DFT results

RPBE//r²SCAN+rVV10 gives a neutral P atom on Si's site in 4H-SiC(0001):H (0.98 nm² surface cell) (remark: r2SCAN+rVV10 missed its lab check) a segregation energy from the fifth atomic layer to the top atomic layer (negative if favourable) of -0.26 eV, a total-energy difference E3 − E5 for segregation from the fifth to the third atomic layer of -0.06 eV and a segregation energy from the fifth atomic layer to the top atomic layer, with that site's H gone to the gas as ½ H2 (negative if favourable) of -1.30 eV.

r²SCAN+rVV10 gives a neutral N atom on C's site in H-covered 4H-SiC(11-20) (1.07 nm² cell) (remark: this method missed its lab check; may include the trapping of the dopant's carrier) a segregation energy from the fifth atomic layer to the top atomic layer (negative if favourable) of 0.27 eV, a total-energy difference E3 − E5 for segregation from the fifth to the third atomic layer of 0.03 eV, a segregation energy from the fifth atomic layer to the fourth atomic layer (negative if favourable) of 0.00 eV and a segregation energy from the fifth atomic layer to the top atomic layer, with that site's H gone to the gas as ½ H2 (negative if favourable) of -1.73 eV.